According to binary-encounter-Bethe (BEB) theory on Hartree-Fock orbitals with an ωB97M-V threshold, gaseous LaCp2H (name: bis(cyclopentadienyl)hydridolanthanum) (remark: not checked against measurements) has a total cross section for ionization by electron impact at 10 eV of 1.50 Å², a total cross section for ionization by electron impact at 12 eV of 3.64 Å², a total cross section for ionization by electron impact at 15 eV of 6.59 Å², a total cross section for ionization by electron impact at 20 eV of 12.2 Å², a total cross section for ionization by electron impact at 30 eV of 20.1 Å² and a total cross section for ionization by electron impact at 50 eV of 26.6 Å².
According to binary-encounter-Bethe (BEB) theory on G0W0 levels//ωB97X-D3(BJ), gaseous InCl(OtBu) (name: (tert-butoxo)chloroindium) (remark: not checked against measurements) has a total cross section for ionization by electron impact at 10 eV of 0.143 Å², a total cross section for ionization by electron impact at 12 eV of 0.825 Å², a total cross section for ionization by electron impact at 15 eV of 3.11 Å², a total cross section for ionization by electron impact at 20 eV of 7.80 Å², a total cross section for ionization by electron impact at 30 eV of 14.4 Å² and a total cross section for ionization by electron impact at 50 eV of 19.9 Å².